First-principles data

* ordered Cd0.4Zn0.6Se in R3m, (11-20) facet, 6.1 Å thin film: HSE mean distance to the nearest neighbour 2.457 Å, distance between the film's outermost nuclei 4.668 Å, shortest distance between two atoms 2.395 Å
* TaScS4 in P2/m, sheet, 3L: HSE06+D3 mean distance to the nearest neighbour 2.450 Å, height between the outermost atoms 14.76 Å, mean spacing of the layers 5.945 Å